DFT results

crystal & space group & theory & result \\
\hline
vacancy-ordered double perovskite cesium tin(IV) bromide & #225 & DD-RSH-CAM with spin-orbit coupling & theoretical band gap 3.7 eV \\
RbSbS3 & #4 & HSEsol & formation energy -0.6 eV per atom \\
EuBeSi & I41md & r2SCAN & largest atomic moment 6.71 μB; magnetisation 1.44 T; size of the spin polarisation at Fermi level 61 %; lead of parallel spins over the best other order 49 meV per magnetic atom \\
V2O3F & Imma & r²SCAN+U+rVV10 & lead of parallel spins over the best other order 20 meV per magnetic atom \\